(010)-oriented MgVO3 surface in Cmcm, No. 63, 5.1 Å thick layer by HSE → conduction band minimum below the vacuum level 3.08 eV
BiNbO4 in C2/c, (010) surface, 11.2 Å film by r2SCAN+D3(BJ)-ATM → conduction band minimum below the vacuum level 4.51 eV
SrMgSn in Pnma, (001) surface, 13.1 Å film by PBEsol+D3(BJ) → conduction band minimum below the vacuum level 1.58 eV
Ca2MnI6, Te on the I site in a sheet, on 1 of 24 sublattice sites by r²SCAN → conduction band minimum below the vacuum level 5.45 eV
InTiF5 in Imm2, (010) surface, 13.4 Å film by r²SCAN → conduction band minimum below the vacuum level 5.64 eV
(100)-oriented K3BiO4 surface in P-1, No. 2, 12.1 Å thick layer by HSE → conduction band minimum below the vacuum level 2.57 eV
(10-10)-oriented Al3As2Sb surface in P63mc, No. 186, 10.7 Å thick layer by HSE → conduction band minimum below the vacuum level 3.70 eV
CsGaH4 in Pnma, (100) surface, 9.9 Å film by GGA-PBEsol → conduction band minimum below the vacuum level 1.57 eV